the reaction Ru(PhEt)(chd)* + O* → Ru(cyclo[C(CHCH3)CHCHCHCHCH])(chd)* + OH* on Ru(10-11) (PhEt: ethylbenzene, chd: 1,3-cyclohexadiene) was studied in RPBE//rev-vdW-DF2, where its activation barrier from reactants adsorbed at infinite separation equals 1.73 eV.